Simulation summary

## aminated m-HfO2(001) with 3.8 bridging NH2/nm² and 3.8 bridging OH/nm², surface Hf atom (bonded to 5 O, and to O of the adsorbate; 1.2 Å below the adsorbate-free surface's top heavy atom) beside reacted O3 (split into HO2 (with H from the slab, on Hf) and H2NO (with NH2 from the slab, with no bond to the surface)), areal coverage of 0.95 per square nanometer
PBEsol ΔSCF on r2SCAN+rVV10 geometries results
remark: its lab check passed, but had no case like this; the surface is metastable, as it has a lower form; its calibration, in a metal, may not carry over; other products may be lower; less sure for a transition metal in a compound
Hf 4f7/2 binding energy (referenced to the vacuum level of the adsorbate-free surface, calibrated to one measured line): 20.30 eV